r2SCAN+rVV10 run on Y3C2 (R-3m) finished: E_exfol = 85.5 meV/Å², exfoliation energy E_exf = 194 meV/atom, exfoliation energy from a more stable stacking = 88.9 meV/Å², monolayer density of states at the Fermi level = 0.56 per eV per atom, work function of the layer = 3.81 eV
r2SCAN+rVV10 run on monoclinic V2MoS6 (C2/m) finished: E_exfol = 23.2 meV/Å², exfoliation energy E_exf = 69 meV/atom, exfoliation energy from a more stable stacking = 24.4 meV/Å², work function of the layer = 5.83 eV, vertical distance between the top and bottom atoms of a layer = 3.12 angstrom
r2SCAN+rVV10 run on Ta6O13(TeO3)2 (P63/m) finished: E_exfol = 48.3 meV/Å², exfoliation energy E_exf = 60 meV/atom, rigid-layer exfoliation energy = 65.5 meV/Å², exfoliation energy from a more stable stacking = 50.0 meV/Å²
r2SCAN+rVV10 run on Ta2VTe6 (C2/m) finished: E_exfol = 22.4 meV/Å², exfoliation energy E_exf = 92 meV/atom, monolayer density of states at the Fermi level = 0.35 per eV per atom, work function of the layer = 4.85 eV, vertical distance between the top and bottom atoms of a layer = 3.65 angstrom